Pca2₁ HfO2 with Sr on 3.12% and Mo on 3.12% of the cation sites, stress-free, one Hf30SrMoO64 SQS, homogeneous ferroelectric reversal, oxygen shifting across the cation planes via the Pbcm phase by HSE06 on r²SCAN+rVV10 geometries -> calculated band gap (at the transition state) 3.04 eV
layered hexagonal (held flat) AlN with Zn on 8.33% of the cation sites and Zr on 8.33% of the cation sites, clamped to the wurtzite phase's (0001) plane at -2% biaxial strain, one quasi-random Al40Zn4Zr4N48 cell by r²SCAN+rVV10 (remark: the same calculation in HSE06 missed its lab check) -> calculated band gap (counting any defect levels) 2.25 eV
Ba,Ta co-doped antipolar orthorhombic Pbca ZrO2 with 3.12% Ba and 6.25% Ta on the cation sites, relaxed lattice parameters and positions (zero stress), one Zr29Ta2BaO64 SQS, no configurational averaging by HSE06 on r²SCAN+rVV10 geometries (remark: not checked against measurements) -> calculated band gap (counting any defect levels) 4.77 eV
polar orthorhombic (Pca21) HfO2 with Sc on 3.12% of the cation sites and V on 3.12% of the cation sites, stress-free, one quasi-random Hf30ScVO64 cell, uniform polarization reversal through the tetragonal structure by HSE06 on r²SCAN+rVV10 geometries -> calculated band gap (at the transition state) 3.65 eV
monoclinic (P21/c) Hf0.75Zr0.25O2 with Si on 6.25% of the cation sites, stress-free, one quasi-random Hf23Zr7Si2O64 cell by HSE06 on r²SCAN+rVV10 geometries (remark: not checked against measurements) -> calculated band gap (counting any defect levels) 5.70 eV
polar o-ZrO2 with 6.25% of the cations replaced by Sn, epitaxially strained to the (001) plane of the polar phase at +2% biaxial strain, in its own lowest-energy orientation, single Zr30Sn2O64 SQS by HSE06 on r²SCAN+rVV10 geometries (remark: not checked against measurements) -> calculated band gap (counting any defect levels) 5.37 eV
Mn-doped wurtzite ZnO with Mn on 33.3% of cation sites, relaxed lattice parameters and positions (zero stress), one Zn32Mn16O48 SQS, no configurational averaging by HSE06 (remark: this method missed its lab check; an electronic state is unsure) -> calculated band gap (counting any defect levels) 1.09 eV
Pca2₁ Hf0.5Zr0.5O2 with Sr on 6.25% and Nb on 12.5% of the cation sites, relaxed lattice parameters and positions (zero stress), one Hf13Zr13Nb4Sr2O64 SQS, no configurational averaging by HSE06 (remark: not checked against measurements) -> calculated band gap (counting any defect levels) 4.70 eV
non-polar orthorhombic (Pbcn) HfO2 with S on 6.25% of the anion sites, stress-free, Hf32O60S4 cell by r²SCAN+rVV10 (remark: not checked against measurements) -> calculated band gap (counting any defect levels) 3.86 eV
polar orthorhombic (Pca21) ZrO2 with Al on 12.5% of the cation sites and compensating vacancies on 3.12% of the O sites, with the dopants filling adjacent cation planes in turn, normal to the polar phase's b axis, zero stress, Zr28Al4O62 supercell, homogeneous switching via Pbcm with O atoms crossing the cation planes by HSE06 on r²SCAN+rVV10 geometries (remark: the polar phase is strongly distorted; includes an atom's hop to another site) -> calculated band gap (at the transition state) 5.07 eV
calcium and tin co-doped zinc blende GaN, 25 at.% Ca and 25 at.% Sn on the cation sublattice, relaxed lattice parameters and positions (zero stress), one Ga24Ca12Sn12N48 SQS, no configurational averaging by HSE06 on r²SCAN+rVV10 geometries (remark: this method missed its lab check) -> calculated band gap (counting any defect levels) 1.17 eV
rock-salt Zn0.67Mg0.33O with 4.17% Ge substitution and 4.17% compensating cation vacancies (both per cation site), relaxed lattice parameters and positions (zero stress), one Zn28Mg16Ge2O48 SQS, no configurational averaging by HSE06 on r²SCAN+rVV10 geometries (remark: this method missed its lab check) -> calculated band gap (counting any defect levels) 3.61 eV
wurtzite GaN with Mg on 8.33% of the cation sites and Zr on 8.33% of the cation sites, (0001) film at -2% biaxial strain, one quasi-random Ga40Mg4Zr4N48 cell, lowest unconstrained path found for polarization reversal in 48 formula units by HSE06 on r²SCAN+rVV10 geometries -> calculated band gap (at the transition state) 3.11 eV
polar o-phase ZrO2 (Pca2_1) doped with Ca on 3.12% of cation sites, with 1.56% of the O sites vacant for charge compensation and a further 3.12% vacant uncompensated, relaxed lattice parameters and positions (zero stress), one Zr31CaO61 SQS, no configurational averaging by HSE06 on r²SCAN+rVV10 geometries (remark: not checked against measurements) -> calculated band gap (counting any defect levels) 2.08 eV
bilayer of H-WSTe (S-W-Te from the bottom) on H-WSTe (Te-W-S from the bottom) in AbA BcB stacking, site order: bottom to top, uppercase = anion by HSE06 on r²SCAN+rVV10 geometries (remark: not checked against measurements) -> calculated band gap 0.96 eV
calcium-doped ZnO, hexagonal BN-like polymorph with planarity enforced, 25% cation-site doping, on a wurtzite-phase (0001) template at +1% epitaxial strain, single quasirandom Zn36Ca12O48 supercell by HSE06 on r²SCAN+rVV10 geometries (remark: this method missed its lab check) -> calculated band gap (counting any defect levels) 3.44 eV
0°-aligned MgCl2-on-GaS heterobilayer in the AbbA CaB registry, stacking sequence read from the bottom up, capital letters denote anions, lattice-matched by strain by HSE06 on r²SCAN+rVV10 geometries (remark: not checked against measurements) -> calculated band gap 3.20 eV
monoclinic HfO2 (P21/c) in which yttrium takes 12.5% of the metal sites by successively filling neighboring metal planes normal to the polar phase's c axis and is compensated by vacancies at 3.12% of the oxygen positions, Hf28Y4O62 cell at its equilibrium lattice parameters by HSE06 on r²SCAN+rVV10 geometries (remark: not checked against measurements) -> calculated band gap (counting any defect levels) 5.42 eV
Pca2₁ HfO2 with Ba on 3.12% and Ta on 6.25% of the cation sites, stress-free, one Hf29Ta2BaO64 SQS, homogeneous ferroelectric reversal, oxygen shifting across the cation planes via the Pbcm phase by HSE06 on r²SCAN+rVV10 geometries -> calculated band gap (at the transition state) 5.06 eV
monoclinic (P21/c) ZrO2 with Mg on 6.25% of the cation sites and W on 6.25% of the cation sites, stress-free, one quasi-random Zr28Mg2W2O64 cell by HSE06 (remark: not checked against measurements) -> calculated band gap (counting any defect levels) 4.05 eV
GaN:Be,Hf (25 and 25 cat%, respectively), layered hexagonal structure with the layers fixed flat, relaxed lattice parameters and positions (zero stress), one Ga24Be12Hf12N48 SQS, no configurational averaging by LDA (remark: the same calculation in HSE06 missed its lab check) -> calculated band gap (counting any defect levels) 1.05 eV
GaN:Ca,Hf (8.33 and 8.33 cat%, respectively), layered hexagonal structure with the layers fixed flat, on a wurtzite-phase (0001) template at +2% epitaxial strain, single quasirandom Ga40Ca4Hf4N48 supercell by HSE06 on r²SCAN+rVV10 geometries (remark: this method missed its lab check) -> calculated band gap (counting any defect levels) 2.52 eV
antipolar orthorhombic Pbca HfO2 with a calcium cation fraction of 6.25% and a compensating oxygen-vacancy concentration of 3.12% of O sites, epitaxially strained to the (001) plane of the polar phase at +2% biaxial strain, in its own lowest-energy orientation, single Hf30Ca2O62 SQS by HSE06 on r²SCAN+rVV10 geometries (remark: not checked against measurements) -> calculated band gap (counting any defect levels) 5.32 eV
ferroelectric orthorhombic ZrO2 (space group Pca21) with 3.12% of the anion sites occupied by N and 3.12% by Cl, Zr32O60N2Cl2 cell relaxed to zero stress, spatially uniform P reversal passing through the tetragonal configuration by HSE06 on r²SCAN+rVV10 geometries -> calculated band gap (at the transition state) 4.94 eV